1. AlN, substitutional S impurity at the N site, charge 0, spin 1/2, about Cs symmetry, nucleus: N with 4 Al at 1.86 to 1.90 Å, 1.88 Å from the atom with the most spin, mean of 2 alike: HSE net p spin on the atom (in its PAW sphere) 0.027 electrons
2. m-HfO2, substitutional Se impurity at the O site, charge +1, spin 1/2, on the O site with 3 Hf at a mean 2.08 Å, about C1 symmetry, nucleus: O with 3 Hf at 2.08 to 2.16 Å, 3.02 Å from the atom with the most spin: HSE (remark: this charge is never the stable one) net p spin on the atom (in its PAW sphere) 0.019 electrons
3. monoclinic ZrO2 in P21/c, Co on Zr's site, charge 0, spin 5/2, about C1 symmetry, nucleus: O with 1 Co at 2.07 Å and 3 Zr at 2.16 to 2.28 Å, 2.07 Å from the atom with the most spin: HSE net p spin on the atom (in its PAW sphere) 0.099 electrons
4. corundum (Al2O3), substitutional Si impurity at the Al site neighboring a substitutional C impurity at the Al site, charge +1, spin 1/2, about C3 symmetry, nucleus: O with 4 Al at 1.84 to 1.96 Å, 2.57 Å from the atom with the most spin, mean of 3 alike: HSE net p spin on the atom (in its PAW sphere) 0.010 electrons